Calculations on the gas-phase reaction HfPh(NMe2)3 → Hf(NMe2)3 + Ph with PBE0-D3(BJ) yield a Hf-L bond length in the reactant (L = leaving ligand, bound through C) of 2.244 angstrom, an overall Wiberg-Mayer bond order between the leaving ligand and the rest of the complex of 0.73, a relaxed force constant of the dissociating bond of 185 N/m, a q_Bader(leaving ligand) in the reactant of -0.63 e and a vertical bond dissociation energy, electronic energy only of 400 kJ/mol.